{"formula": "triclinic CuO24Sr8W3Y4", "sg": "P-1", "xc": "HSE", "magnetization M [Bohr magnetons per atom]": 0.00}
{"formula": "PdSeS", "sg": "P212121", "xc": "r2SCAN+rVV10", "magnetization M [Bohr magnetons per atom]": 0.00}
{"formula": "tetragonal silver cadmium gallium selenide (AgCd2GaSe4)", "sg": "I-42m", "xc": "r2SCAN+rVV10", "magnetization M [Bohr magnetons per atom]": 0.00}
{"formula": "monoclinic BFKO4P", "sg": "Cc", "xc": "r²SCAN", "magnetization M [Bohr magnetons per atom]": 0.00}
{"formula": "FeV2S4", "sg": "C2/m", "xc": "r²SCAN", "magnetization M [Bohr magnetons per atom]": 0.00}
{"formula": "tetragonal cesium vanadium oxide (Cs2V5O13)", "sg": "I4mm", "xc": "r²SCAN", "magnetization M [Bohr magnetons per atom]": 0.00}
{"formula": "cubic perovskite AlO3Y", "xc": "HSE", "magnetization M [Bohr magnetons per atom]": 0.00}
{"formula": "trigonal strontium iridium phosphide (SrIr2P2)", "sg": "P3221", "xc": "r²SCAN", "magnetization M [Bohr magnetons per atom]": 0.00}